Computed values

melt-quenched amorphous InGaZnO4 (quench rate 3 K/ps), hydroxyl's O at an O vacancy holding two H (charge +2) / LAK ΔSCF on r2SCAN geometries (remark: a learned potential made the glass; without the cell's charged background, about 0.2 eV higher per unit of positive charge; some sites include a lasting rearrangement of the glass) / mean O 1s core-level binding-energy shift over 7 sites (relative to the O mean in the defect-free film): 1.53 eV / XPS binding-energy shift of O 1s from the oxygen average in the defect-free film (lowest value among 7 sites): 0.73 eV / O 1s binding energy minus its mean over O atoms in the defect-free film, highest of 7 sites: 2.11 eV